First-principles data

Compound; System; Method; Remark; Result
methylated amorphous SiO2 (a model of SiOCH), with 2.8 Si-CH3 and 1.4 OH per nm²; "bis(ethylcyclopentadienyl)ruthenium adsorbed on a full inhibitor layer of (dimethylamino)dimethyl(octyl)silane (bound by SiMe2(nOct)(NMe2) + H* → SiC10H23* + C2H7N; 0.7 per nm²), 1.45 nm² cell"; transition-state theory on ωB97M-V//r2SCAN+rVV10; "not checked against measurements; one patch of a glass that a learned potential made; the slab may have a lower form; with estimated vibrations"; "Arrhenius activation energy for molecular desorption (250 °C) 0.70 eV; 150 °C rate constant for desorption as the intact molecule, as log10(k/s⁻¹) 9.9; 250 °C rate constant for desorption as the intact molecule, as log10(k/s⁻¹) 11.5; 350 °C rate constant for desorption as the intact molecule, as log10(k/s⁻¹) 12.6"
a-HfO2 with an OH site density of 6.7 sites/nm²; "HfCl4 adsorbed on a full inhibitor layer of methanesulfonic acid (bound by MeSO3H + OH* → CH3SO3* + H2O; 4.2 per nm²), less one molecule per cell,, supercell area of 1.19 nm²"; transition-state theory on optB88-vdW//r2SCAN+rVV10; "not checked against measurements; one patch of a glass that a learned potential made; the reference layer relaxed to a lower form; with estimated vibrations"; "Arrhenius activation energy for molecular desorption (250 °C) 1.18 eV; 150 °C rate constant for desorption as the intact molecule, as log10(k/s⁻¹) 3.5; 250 °C rate constant for desorption as the intact molecule, as log10(k/s⁻¹) 6.2; 350 °C rate constant for desorption as the intact molecule, as log10(k/s⁻¹) 8.0"
bare Mo(110); "bis(diethylamino)silane adsorbed on a full inhibitor layer of aniline (bound by aniline → C6H6N* + ½ H2; 2.6 per nm²), less one molecule per cell,, 1.54 nm² cell"; transition-state theory on rev-vdW-DF2//r2SCAN+rVV10; "not checked against measurements; with estimated vibrations"; "Arrhenius activation energy for molecular desorption (250 °C) 2.61 eV; 150 °C rate constant for desorption as the intact molecule, as log10(k/s⁻¹) -10.8; 250 °C rate constant for desorption as the intact molecule, as log10(k/s⁻¹) -4.9; 350 °C rate constant for desorption as the intact molecule, as log10(k/s⁻¹) -0.8"
pristine W(110); "SiH3(NSi2H6) adsorbed on a full inhibitor layer of (dimethylamino)trimethylsilane (bound by SiMe3(NMe2) → SiC5H14N* + ½ H2; 2.0 per nm²), less one molecule per cell,, supercell area of 1.48 nm²"; transition-state theory on r2SCAN+rVV10; "not checked against measurements; with estimated vibrations"; "Arrhenius activation energy for molecular desorption (250 °C) 6.97 eV; log10 of the desorption prefactor of the molecularly adsorbed species in s⁻¹ at 250 °C 21.6; 150 °C rate constant for desorption as the intact molecule, as log10(k/s⁻¹) -61.5; 250 °C rate constant for desorption as the intact molecule, as log10(k/s⁻¹) -45.6; 350 °C rate constant for desorption as the intact molecule, as log10(k/s⁻¹) -34.9"
H/O/TiN(111) with a full O layer on the next-layer N sites and an H:O ratio of 1:3, H sitting on O; butanethiol adsorbed, supercell area of 0.93 nm²; transition-state theory on optB88-vdW//r2SCAN+rVV10; not checked against measurements; "Arrhenius activation energy for molecular desorption (250 °C) 0.85 eV; 150 °C rate constant for desorption as the intact molecule, as log10(k/s⁻¹) 7.5; 250 °C rate constant for desorption as the intact molecule, as log10(k/s⁻¹) 9.4; 350 °C rate constant for desorption as the intact molecule, as log10(k/s⁻¹) 10.7; 450 °C rate constant for desorption as the intact molecule, as log10(k/s⁻¹) 11.6"
pristine Ru(0001); "tetrakis(dimethylamido)hafnium adsorbed on a full inhibitor layer of butylamine (bound by BuNH2 → C4H10N* + ½ H2; 2.5 per nm²), less one molecule per cell,, supercell area of 1.57 nm²"; transition-state theory on r2SCAN+rVV10; "not checked against measurements; with estimated vibrations"; "Arrhenius activation energy for molecular desorption (250 °C) 1.98 eV; log10 of the desorption prefactor of the molecularly adsorbed species in s⁻¹ at 250 °C 23.6; 150 °C rate constant for desorption as the intact molecule, as log10(k/s⁻¹) -0.1; 250 °C rate constant for desorption as the intact molecule, as log10(k/s⁻¹) 4.5; 350 °C rate constant for desorption as the intact molecule, as log10(k/s⁻¹) 7.5"
amorphous Si3N4 with 4.3 NH2 and 4.3 NH per nm², carrying the product of N-H* + Ru(EtCp)2 → N-Ru(EtCp)* + EtCpH; H2 adsorbed, supercell area of 1.16 nm²; transition-state theory on HSE06-D3(BJ)//r2SCAN+rVV10; "not checked against measurements; one patch of a glass that a learned potential made; the precursor's own reaction is doubtful; the slab has a lower form"; "Arrhenius activation energy for molecular desorption (250 °C) 0.05 eV; 150 °C rate constant for desorption as the intact molecule, as log10(k/s⁻¹) 12.3; 250 °C rate constant for desorption as the intact molecule, as log10(k/s⁻¹) 12.4; 350 °C rate constant for desorption as the intact molecule, as log10(k/s⁻¹) 12.5; 450 °C rate constant for desorption as the intact molecule, as log10(k/s⁻¹) 12.5"
amorphous Al2O3 with 7.2 OH per nm²; pyrrole adsorbed, 1.11 nm² cell; transition-state theory on optB88-vdW//r2SCAN+rVV10; "not checked against measurements; includes a surface proton's move; one patch of a glass that a learned potential made; the slab has a lower form"; "Arrhenius activation energy for molecular desorption (250 °C) 0.93 eV; 150 °C rate constant for desorption as the intact molecule, as log10(k/s⁻¹) 5.5; 250 °C rate constant for desorption as the intact molecule, as log10(k/s⁻¹) 7.6; 350 °C rate constant for desorption as the intact molecule, as log10(k/s⁻¹) 9.0; 450 °C rate constant for desorption as the intact molecule, as log10(k/s⁻¹) 10.0"